tetragonal SrGeCl4 (P4/nmm, #129) by rev-vdW-DF2 => me* 0.56 m0
rhombohedral ordered Cd0.4Zn0.6Se0.4Te0.6 (R3m, #160) by HSE06 hybrid DFT => theoretical lowest direct band-gap energy E_dir 1.033 eV
MgZn4O5 (Imm2), +1.2% uniaxial strain along [010] by DFT (PBEsol) (remark: doubtful) => reciprocal of the direction-averaged inverse hole effective mass 0.586 m0
trigonal ordered Hg0.5Zn0.5S (P3m1, #156), uniaxially strained by +1.6% along [0001] by Stillinger-Weber (force field) => energy relative to the unstrained structure 1.478 meV per atom, stress along the uniaxial loading direction (positive for tension) 1.265 GPa
ordered WS0.5Se1.5, 2D sheet, uniaxially strained in-plane by +0.8%, normal to a shortest lattice vector by PET-MAD-S 1.6+D3(BJ) (machine-learned potential) => energy relative to the unstrained structure 0.728 meV per atom, uniaxial stress (tension positive) 0.930 N/m
tetragonal ordered Li0.8Na0.2F (I4/mmm, #139), +2.25% shear, axes [001] and [100] by vdW-DF-cx => energy relative to the unstrained structure 0.675 meV per atom, tangential stress 0.978 GPa
tetragonal CrMoC2 (P4/mmm, #123) by DFT (PBEsol) => cell volume per atom 9.4 A^3/atom
double perovskite Ca3WO6, +0.8% biaxial strain parallel to (001) by DFT (PBE) => energy relative to the unstrained structure 1.105 meV per atom, mean in-plane normal stress in the tension-positive convention 1.918 GPa
hexagonal AlB5N6 (P-62m, #189), +3% [1-100] uniaxial strain, lateral dimensions fixed by rev-vdW-DF2 => theoretical lowest direct band-gap energy E_dir 3.647 eV
alpha-B (R-3m), +1.5% uniaxial strain along [1-100] by PET-MAD-S 1.6 (machine-learned potential) => energy relative to the unstrained structure 2.051 meV per atom, stress along the uniaxial loading direction (positive for tension) 6.059 GPa
ordered InTa0.5Nb0.5P2I2, 2D sheet by HSE06@PBE => theoretical lowest direct band-gap energy E_dir 0.840 eV
cubic ScN, lattice parameters set to HfN values by DFT (PBEsol) => polycrystalline Poisson's ratio ν (Hill average) 0.178, polycrystalline longitudinal sound velocity 9.687 km/s, transverse elastic wave velocity in the polycrystal 6.062 km/s, Debye temperature (elastic) 882.1 K; vs experiment: unstrained ScN (Fm-3m): Debye temperature 721 K
tetragonal Pb2SnTiO6 (P4mm, #99) by MACE-MPA-0 (machine-learned potential) => frequency of the lowest Γ-point optical mode (negative values denote imaginary frequencies) 26.04 1/cm
orthorhombic Au3Cu3Sn2 (Amm2, #38) by DFT-LDA => lattice parameter a 4.239 angstrom, cell length b 6.021 angstrom, lattice parameter c 10.10 angstrom, mass density 13.13 g/cm^3, average nearest-neighbor distance 2.616 angstrom, shortest bond length from Au to its first coordination sphere 2.642 angstrom
Sc3InS3Se3 (R3m) by PBE+D3(BJ) => mass density 4.298 g/cm^3, average nearest-neighbor distance 2.590 angstrom, lattice parameter a 3.795 angstrom, lattice parameter c 54.14 angstrom, ⟨dNN⟩ (Sc site, 6-fold coordination) 2.659 angstrom
SrCaHf2O6 (P4/mmm) by PW91 => enthalpy of formation -3.44 eV per atom